DFT results

compound  symmetry  system  method  remark  result  experiment
Pca2_1 HfO2:(Y,Ce) with 6.25% Y and 3.12% Ce on the cation sublattice and 1.56% charge-compensating V_O on the O sublattice  -  0 GPa, Hf29Y2CeO63 quasirandom supercell, single configuration  HSE06  not checked against measurements  lattice constant a 5.263 angstrom; unit-cell dimension along the b axis 5.063 angstrom; c-axis lattice parameter 5.101 angstrom  -
(Mg, Ta) co-doped layered hexagonal GaN with 8.33% Mg and 4.17% Ta on the cation sites, layers held flat  -  0 GPa, Ga42Mg4Ta2N48 quasirandom supercell, single configuration  LDA  not checked against measurements  lattice constant a 3.312 angstrom; c-axis lattice parameter 4.627 angstrom  -
rock salt Al0.67Sc0.33N with P on 4.17% of the anion sites  -  0 GPa, Al32Sc16P2N46 quasirandom supercell, single configuration  r2SCAN  not checked against measurements  lattice constant a 4.272 angstrom  -
perovskite SrZrO3 with 4 Sn for Zr in 8 formula units  -  one quasi-random cell, stress-free, space group P-1, pseudocubic axes a ≤ b ≤ c  r2SCAN+rVV10  not checked against measurements  a 4.065 angstrom; length of lattice vector b 4.071 angstrom; c-axis lattice constant 4.073 angstrom; Vf.u. 67.40 Å³; mean interoctahedral B–X–B bond angle 157.4 deg; largest deviation of α, β or γ from 90° 0.2 deg  -
polar orthorhombic (Pca21) HfO2 with Mg on 3.12% of the cation sites, compensating vacancies on 1.56% of the O sites and uncompensated vacancies on 3.12% of the O sites  -  stress-free, one quasi-random Hf31MgO61 cell  LDA  not checked against measurements  lattice constant a 5.172 angstrom; unit-cell dimension along the b axis 4.969 angstrom; c-axis lattice parameter 4.993 angstrom  -
La/Cl co-substituted polar orthorhombic Hf0.5Zr0.5O2, La at 6.25% of the cation sublattice and Cl at 3.12% of the anion sublattice  -  0 GPa, Hf15Zr15La2O62Cl2 quasirandom supercell, single configuration  r2SCAN+rVV10  not checked against measurements  lattice constant a 5.316 angstrom; unit-cell dimension along the b axis 5.103 angstrom; c-axis lattice parameter 5.123 angstrom  -
layered hexagonal (held flat) GaN with Zn on 8.33% of the cation sites and Si on 8.33% of the cation sites  -  clamped to the wurtzite phase's (0001) plane at 0% biaxial strain, one quasi-random Ga40Zn4Si4N48 cell  r2SCAN+rVV10  not checked against measurements  lattice constant a 3.162 angstrom; c-axis lattice parameter 5.000 angstrom  -
B1-phase AlN with Sr occupying 8.33% and Zr occupying 8.33% of cation sites  -  0 GPa, Al40Sr4Zr4N48 quasirandom supercell, single configuration  PBEsol  not checked against measurements  lattice constant a 4.238 angstrom  -
perovskite-type SrTiO3/SrHfO3 superlattice with (110) interfaces  -  period of 3 + 1 cation layers, stress-free P21 structure, a ≤ b in pseudocubic notation  LDA  not checked against measurements  a 3.877 angstrom; length of lattice vector b 3.931 angstrom; c-axis lattice constant 3.910 angstrom; Vf.u. 59.59 Å³; mean interoctahedral B–X–B bond angle 166.1 deg; largest deviation of α, β or γ from 90° 0.1 deg  -
Pca2_1 ZrO2:(La,Sc) with 6.25% La and 6.25% Sc on the cation sublattice and 3.12% charge-compensating V_O on the O sublattice  -  0 GPa, Zr28La2Sc2O62 quasirandom supercell, single configuration  PBEsol  not checked against measurements; a more distorted form of the stress-free polar phase is lower  lattice constant a 5.270 angstrom; unit-cell dimension along the b axis 5.076 angstrom; c-axis lattice parameter 5.127 angstrom  -
rutile TiO2 supercell (8 formula units) containing 1 oxygen vacancy and 2 Al substituting for Ti  -  film orientation: (110), strain: 50% of that for lattice match to RuO2, configuration: lowest-energy found, space group: Cm, axes: ideal rutile (a ≤ b)  LDA  not checked against measurements; the film keeps a shear from its dopants' order  a 4.467 angstrom; length of lattice vector b 4.467 angstrom; c-axis lattice constant 3.003 angstrom  -
B1-phase ZnO with Li occupying 16.7% and In occupying 16.7% of cation sites  -  0 GPa, Zn32Li8In8O48 quasirandom supercell, single configuration  PBEsol  not checked against measurements  lattice constant a 4.315 angstrom  -
Cr-doped layered hexagonal GaN (25% of cation sites, layers held flat)  -  0 GPa, Ga36Cr12N48 quasirandom supercell, single configuration  r2SCAN  not checked against measurements; an electronic state is unsure  lattice constant a 3.369 angstrom; c-axis lattice parameter 4.471 angstrom  -
layered hexagonal (held flat) Al0.75Sc0.25N with Hf on 6.25% of the cation sites and compensating vacancies on 2.08% of the cation sites  -  clamped to the wurtzite phase's (0001) plane at -3% biaxial strain, one quasi-random Al32Sc12Hf3N48 cell  r2SCAN+rVV10  not checked against measurements  lattice constant a 3.175 angstrom; c-axis lattice parameter 4.695 angstrom  -
zb-AlN:Sr,Ti with Sr on 16.7% and Ti on 16.7% of cation sites  -  0 GPa, Al32Sr8Ti8N48 quasirandom supercell, single configuration  PBEsol  not checked against measurements  lattice constant a 4.588 angstrom  -
a (111) superlattice of perovskite CaTiO3 and CaHfO3  -  2 and 2 cation planes in turn, stress-free, space group Pc, pseudocubic axes a ≤ b ≤ c  PBEsol  not checked against measurements  a 3.883 angstrom; length of lattice vector b 3.897 angstrom; c-axis lattice constant 3.897 angstrom; Vf.u. 58.95 Å³; mean interoctahedral B–X–B bond angle 149.4 deg; largest deviation of α, β or γ from 90° 1.6 deg  -
wolfram (W)  Pm-3n  A15-type structure  PBEsol  -  a 5.032 angstrom  a = 5.049 Å (β, A15, 293 K)
rock salt Al0.67Sc0.33N with Mg on 2.08% of the cation sites and Si on 2.08% of the cation sites  -  stress-free, one quasi-random Al30Sc16SiMgN48 cell  LDA  not checked against measurements  lattice constant a 4.177 angstrom  -
rock-salt CaO with 8 Ba for Ca in 16 formula units  -  one quasi-random cell, stress-free, space group P1, pseudocubic axes a ≤ b ≤ c  r2SCAN+rVV10  not checked against measurements  a 5.166 angstrom; length of lattice vector b 5.168 angstrom; c-axis lattice constant 5.220 angstrom; Vf.u. 34.84 Å³; largest deviation of α, β or γ from 90° 0.9 deg  -
zb-AlN:Li,Si with Li on 2.08% and Si on 4.17% of cation sites  -  0 GPa, Al45Si2LiN48 quasirandom supercell, single configuration  r2SCAN+rVV10  not checked against measurements  lattice constant a 4.360 angstrom  -
Zn-doped rock-salt MgO (2 Zn replacing Mg in 16 formula units)  -  one quasi-random cell, stress-free, space group Fmmm, pseudocubic axes a ≤ b ≤ c  PBEsol  not checked against measurements  a 4.218 angstrom; length of lattice vector b 4.218 angstrom; c-axis lattice constant 4.218 angstrom; Vf.u. 18.76 Å³  -
layered hexagonal (held flat) AlN with Mg on 16.7% of the cation sites and Si on 16.7% of the cation sites  -  clamped to the wurtzite phase's (0001) plane at -2% biaxial strain, one quasi-random Al32Mg8Si8N48 cell  r2SCAN  not checked against measurements  lattice constant a 3.058 angstrom; c-axis lattice parameter 4.752 angstrom  -
polar o-HfO2 co-doped on the cation sublattice with Sc (6.25%) and P (6.25%)  -  0 GPa, Hf28Sc2P2O64 quasirandom supercell, single configuration  r2SCAN+rVV10  not checked against measurements  lattice constant a 5.267 angstrom; unit-cell dimension along the b axis 5.001 angstrom; c-axis lattice parameter 5.042 angstrom  -
B1-phase AlN with Sr occupying 12.5% and Hf occupying 12.5% of cation sites  -  0 GPa, Al36Sr6Hf6N48 quasirandom supercell, single configuration  LDA  not checked against measurements  lattice constant a 4.299 angstrom  -
layered hexagonal (held flat) ZnO with Na on 4.17% of the cation sites and B on 4.17% of the cation sites  -  stress-free, one quasi-random Zn44Na2B2O48 cell  PBEsol  not checked against measurements  lattice constant a 3.376 angstrom; c-axis lattice parameter 4.570 angstrom  -
wz-ZnS with a cation-site Ca concentration of 25%  -  0 GPa, Zn36Ca12S48 quasirandom supercell, single configuration  LDA  not checked against measurements  lattice constant a 3.897 angstrom; c-axis lattice parameter 6.182 angstrom  -
periodic anatase TiO2/SiO2 (100) heterostructure  -  2 and 1 cation planes in turn, stress-free, space group P1, the ideal anatase cell's axes  LDA  not checked against measurements  a 3.481 angstrom; length of lattice vector b 3.736 angstrom; c-axis lattice constant 9.960 angstrom; Vf.u. 32.39 Å³; largest deviation of α, β or γ from 90° 0.4 deg  -
GaN (wurtzite), Ca content 8.33% and Nb content 4.17% of cation sites  -  0 GPa, Ga42Ca4Nb2N48 quasirandom supercell, single configuration  HSE06  not checked against measurements  lattice constant a 3.248 angstrom; c-axis lattice parameter 5.226 angstrom  -
B1-phase AlN with Be occupying 16.7% and Si occupying 16.7% of cation sites  -  0 GPa, Al32Be8Si8N48 quasirandom supercell, single configuration  r2SCAN+rVV10  not checked against measurements  lattice constant a 3.978 angstrom  -
periodic anatase TiO2/SiO2 (100) heterostructure  -  2+2 cation planes per period, unconstrained cell, P2/m, ideal anatase parent axes  LDA  not checked against measurements  a 3.508 angstrom; length of lattice vector b 3.594 angstrom; c-axis lattice constant 9.802 angstrom; Vf.u. 30.87 Å³; largest deviation of α, β or γ from 90° 2.2 deg  -
ZrO2 (polar orthorhombic Pca2₁) doped with Al on 12.5% of the cation sublattice and charge-balanced by vacancies on 3.12% of O sites  -  (111) film, equibiaxial strain +2%, one SQS realization, cell contents Zr28Al4O62  r2SCAN+rVV10  not checked against measurements; the polar phase is strongly distorted  lattice constant a 5.266 angstrom; unit-cell dimension along the b axis 5.041 angstrom; c-axis lattice parameter 5.111 angstrom  -
zb-AlN:Be,Si with Be on 4.17% and Si on 4.17% of cation sites  -  0 GPa, Al44Be2Si2N48 quasirandom supercell, single configuration  r2SCAN+rVV10  not checked against measurements  lattice constant a 4.343 angstrom  -